First-principles data

With PBEsol, we obtain for ScGaN$_{2}$ (Cm, #8) (remark: doubtful: the cell and its end members may not have kept one structure) an energy of mixing ΔE$_{mix}$ (reference states: GaN and ScN, both in space group P63mc) of 150.5 meV atom⁻¹.